Calculated properties

We ran RPA@r2SCAN on Ni3CoTi4 (space group Cm) (Cm ordering, 25% unlike pairs) and found that its ΔE relative to the Cm ordered structure (50% unlike pairs) is 1.771 meV/atom.
We ran MACE-MPA-0 (machine-learned potential) on Li3AsSSe3 (space group Cm) (remark: doubtful: a label or description may not fit the structure that was computed) and found that its ΔE relative to the Cm ordered structure (50% unlike pairs) is 0.000 meV/atom.
We ran PET-MAD-S 1.6 (machine-learned potential) on Sn4SeS3 (space group P-1) (remark: doubtful: it includes the strain energy of another functional's geometry) and found that its ΔE relative to the Cm ordered structure (50% unlike pairs) is -0.222 meV/atom.
When CdAg2GeSeTe3 (space group P1) is calculated with HSE06 (remark: doubtful: it includes the strain energy of another functional's geometry), the ΔE relative to the Cm ordered structure (50% unlike pairs) is -0.230 meV/atom.
When In4TeSeS2 (space group P1) (Cm ordering, 60% unlike pairs) is calculated with HSE06+D3, the ΔE relative to the Cm ordered structure (50% unlike pairs) is -1.613 meV/atom.
We ran PBEsol on CdAg2SiSeTe3 (space group P1) (P1 ordering, 42% unlike pairs) and found that its ΔE relative to the Cm ordered structure (50% unlike pairs) is 2.383 meV/atom.
When SnAg2MgTe3Se (space group Cm) is calculated with PET-OMat-S (machine-learned potential), the ΔE relative to the Cm ordered structure (50% unlike pairs) is 0.137 meV/atom.
We ran PBEsol on ZnCu2GeTe3Se (space group P1) (P1 ordering, 42% unlike pairs) and found that its ΔE relative to the Cm ordered structure (50% unlike pairs) is 2.061 meV/atom.